* Cd3Hg2SeTe4 (space group R3m, no. 160), Cl_Te defect (next to 1 Cd and 3 Hg), 1 out of 16: SevenNet-0 (machine-learned potential) substitutional energy -0.9 eV
* HfSe3 (space group P21/m), Re substituting for Se (site 1 of 3), 1 in 24: rVV10 substitutional energy 2.3 eV
* Ga8Ge (space group C2/m), Sn substituting for Ga (next to 8 Ga and 1 Ge), 1 in 24: DFT (PBEsol) (remark: doubtful) substitutional energy 0.2 eV
* α-Sn (space group Fd-3m), Li substituting for Sn, 1 in 32: hybrid DFT (HSE06) (remark: doubtful: it includes the strain energy of another functional's geometry) substitutional energy 1.7 eV
* SnGe2 (space group Pmm2, no. 25), In_Sn defect (site 2 of 4), 1 out of 8: optB88-vdW (remark: doubtful: it includes the strain energy of another functional's geometry) substitutional energy 0.1 eV
* Ga2Al2BAs5 (space group R3m), Sn substituting for Al (site 2 of 2), 1 in 8: PBEsol+D3(BJ) (remark: doubtful: it includes the strain energy of another functional's geometry) substitutional energy 1.5 eV
* LiGeBiTe3 (space group P3m1), Sn substituting for Bi, 1 in 4: MACE-MPA-0 (machine-learned potential) substitutional energy 0.0 eV
* Rb3KAg2Sb2 (space group Pm, no. 6), Te_Sb defect (site 2 of 2), 1 out of 8: SevenNet-l3i5 (machine-learned potential) substitutional energy -1.1 eV
* Fe4Pd5 (space group I4/mmm, no. 139), Cr_Fe defect, 1 out of 12: DFT (r2SCAN) (remark: doubtful: the result may have an error that comes from the set-up or the analysis) substitutional energy 0.2 eV
* Ba3SrNb2O9 (space group P-3m1, no. 164), Sc_Nb defect, 1 out of 4: DFT (PBEsol) substitutional energy 3.7 eV
* Cu5Se2O (space group P21/m), P substituting for Se, 1 in 8: PET-OMat-S (machine-learned potential) substitutional energy 0.4 eV
* tetragonal spinel NiRh2O4, S_O defect, 1 out of 16: DFT (LDA) (remark: doubtful: it includes the strain energy of another functional's geometry) substitutional energy 1.2 eV
* PdAu7 (space group Fm-3m, no. 225), Ni_Pd defect, 1 out of 4: DFT (LDA) (remark: doubtful: it includes the strain energy of another functional's geometry) substitutional energy 0.7 eV
* MgCu2SiS4 (space group Pmn2_1, no. 31), Hf_Mg defect, 1 out of 4: r2SCAN+D3(BJ) substitutional energy 2.5 eV
* MgHg2Zn2Te5 (space group I-4m2, no. 119), Al_Mg defect, 1 out of 5: DFT (r2SCAN) (remark: doubtful) substitutional energy 1.7 eV
* Sr3ScTa2O9 (space group P-3m1, no. 164), Ba_Sr defect (site 2 of 2), 1 out of 6: DFT (r2SCAN) substitutional energy -0.1 eV
* La2AuCu2 (space group P4/mbm, no. 127), Zn_Cu defect, 1 out of 12: MACE-MPA-0 (machine-learned potential) substitutional energy 0.0 eV
* Hf4BiAsP2 (space group P-6m2, no. 187), Ti_Hf defect (3-fold site), 1 out of 16: PET-OMat-S (machine-learned potential) substitutional energy 0.1 eV
* SC16 GaAs, Cu_Ga defect, 1 out of 32: r2SCAN+D4+SOC (remark: doubtful: it includes the strain energy of another functional's geometry) substitutional energy 1.3 eV
* BaFeAl3 (space group Pm-3m, no. 221), Os_Fe defect, 1 out of 7: hybrid DFT (HSE06) (remark: doubtful: it includes the strain energy of another functional's geometry) substitutional energy -2.3 eV
* L10 AuCu (space group P4/mmm), Ge substituting for Au, 1 in 16: DFT (LDA) (remark: doubtful: it includes the strain energy of another functional's geometry) substitutional energy 0.0 eV
* Rb2KAu3Bi2 (space group R-3m), Sn substituting for Bi, 1 in 8: DFT (r2SCAN) (remark: doubtful) substitutional energy 0.4 eV
* kesterite-type Cu2ZnGeS4, Ir_Zn defect, 1 out of 4: MS0 (remark: doubtful: it includes the strain energy of another functional's geometry) substitutional energy 3.5 eV
* triclinic La2W2O9, Pr_La defect (site 1 of 2), 1 out of 4: DFT (PBEsol) (remark: doubtful) substitutional energy 0.7 eV